DFT results

Q: What does rVV10 give for VPt2SSe5 in P3m1 (remark: without LO-TO splitting)?
A: The maximum zone-center phonon frequency (no LO-TO splitting) is 295 1/cm.

Q: What does GGA-PBEsol give for BaCdO2 in P4/mmm, tetragonal (remark: without LO-TO splitting)?
A: The maximum zone-center phonon frequency (no LO-TO splitting) is 385 1/cm.